| Compound | Space group | Theory | Result |
|---|---|---|---|
| C₁₇H₁₆O₂S | No. 2 | r²SCAN+rVV10 | valence-band hole effective mass at an angle of 17° to a 11 m_e |
| Tl₂P₂S₆ | No. 71 | r²SCAN | m*_h,∥c 1.0 m_e; hole eff. mass (a direction) 1.3 m_e; hole effective mass along b 36 m_e |
| MnFe(PO4)2 | P21/m | r²SCAN+U | hole effective mass along b 0.64 m_e; hole eff. mass (a direction) 5.6 m_e |
| Rb₂LiVI₆ | No. 12 | r²SCAN+U+rVV10 | hole effective mass along b 0.60 m_e; m*_h,∥c 1.1 m_e |